compound  symmetry  functional  remark  enthalpy of formation [eV atom⁻¹]  measured
BaCaTe2  P4/mmm  PBEsol+D3(BJ)  -  -1.63  -
tetragonal Y₃ScIr₄  P4/mmm, #123  PBEsol  -  -0.79  -
cubic TiPd₇  Fm-3m, #225  PET-OMat-S (machine-learned potential)  -  -0.34  -
tetragonal Au₃In  I4/mmm, #139  PBEsol  -  -0.13  -
triclinic Ga₂AsPS₆Se₂  P1, #1  LDA  doubtful: it includes the strain energy of another functional's geometry  -0.35  -
hexagonal NbAl₅  P6₃22, #182  HSE06  doubtful: it includes the strain energy of another functional's geometry  -0.26  -
monoclinic W₂Re₂TeSSe₆  Pm, #6  r2SCAN+rVV10  -  -0.36  -
SiC  Ama2  r2SCAN  -  0.76  SiC (phase not stated): formation enthalpy = -15 kcal/mol (298 K)
monoclinic In₄SSe  C2/m, #12  LDA  doubtful: it includes the strain energy of another functional's geometry  -0.26  -
ZrPd2Ga  P63/mmc  MACE-MPA-0 (machine-learned potential)  -  -0.77  -
cubic lithium rubidium sulphate (RbLiSO₄)  F-43m, #216  SevenNet-0 (machine-learned potential)  -  -1.92  -
Y3ZnAlIn  I4/mmm  r2SCAN  -  -0.50  -
tetragonal Mg₂Hf₂Pd  I4/mmm, #139  SCAN  doubtful: it includes the strain energy of another functional's geometry  -0.17  -
rhombohedral Hf₃Si₄C₇  R3m, #160  PBEsol  -  -0.07  -
tetragonal SrZn₂GaSi  I4mm, #107  PET-OMat-S (machine-learned potential)  -  -0.35  -
V6PtAl  Pm-3  PBEsol  -  -0.33  -
monoclinic Cd₅ZnSe₂S₂Te₂  Cm, #8  r2SCAN  -  -0.71  -
MgPbCdSnTe4  P2/m  r2SCAN  -  -0.52  -
scheelite-type yttrium vanadate  I4₁/a, #88  r2SCAN  -  -3.31  -
BaCaAuSb  F-43m  SCAN  -  -1.00  -
rhombohedral Hf₃Te₂Se  R32, #155  r2SCAN+SOC  -  -0.90  -
orthorhombic LuAt₃  Cmcm, #63  rVV10  -  -1.20  -
rhombohedral MgCdZn₃S₅  R3m, #160  r2SCAN  -  -1.07  -
CdZn4O2Te3  R3m  r2SCAN  -  -0.65  -
rhombohedral V₂PtC  R3m, #160  PBEsol  -  -0.61  -
monoclinic Al₂SSe₂  Cc, #9  WC  doubtful: it includes the strain energy of another functional's geometry  -0.89  -
hexagonal BaAg₂Sn₃  P6/mmm, #191  r2SCAN+D3(BJ)-ATM  -  -0.30  -
monoclinic Mg₄ZrSnO₈  P2/m, #10  SOGGA  -  -2.62  -
monoclinic Li₂HgSnSeTe₃  Cm, #8  r2SCAN  -  -0.63  -
Sn3PbS3Se  Pmmm  PBEsol  -  -0.48  -
tetragonal CsRb₂TaPo₄  I-42m, #121  r2SCAN  -  -0.74  -
tetragonal Ca₄Zn  I4/mmm, #139  PET-OMAD-S (machine-learned potential)  -  -0.09  -